DFT results

compound & space group & theory & result \\
\hline
ScHfBi & I4/mmm & DFT (r2SCAN) & electrons per atom (filled shells, Bi 6p) 3.8; band centre from the Fermi level (filled shells, Bi 6p) -3.47 eV \\
TaIrGe & F-43m & r²SCAN + spin-orbit coupling & valence spin splitting 38 meV; valence spin splitting coefficient α 0.38 eV Å; conduction spin splitting 0.00 meV \\